DFT results

Ga2S3 monolayer in the α-In2Se3 structural family, at -2% biaxial strain, in a form that is polar, but stacked as AbBaC, on the polar form's lattice | r2SCAN (remark: not checked against measurements) | relative energy with respect to the polar structure: 7.55 meV per 5-atom cell
monolayer α-In2Se3, in a form that is polar, but stacked as AbBaC, on its own relaxed lattice | r2SCAN (remark: not checked against measurements) | relative energy with respect to the polar structure: 6.26 meV per 5-atom cell
an α-In2Se3-type monolayer of Ga2Se3, at -1% biaxial strain, in a form that is polar, but stacked as AbBaC, on the polar form's lattice | r²SCAN+rVV10 (remark: not checked against measurements) | relative energy with respect to the polar structure: 10.36 meV per 5-atom cell
an α-In2Se3-type monolayer of In2S3, at -4% biaxial strain, in a form with sixfold metals and the middle anion centred (AbCaB), on the polar form's lattice | PBEsol (remark: not checked against measurements) | relative energy with respect to the polar structure: -131.13 meV per 5-atom cell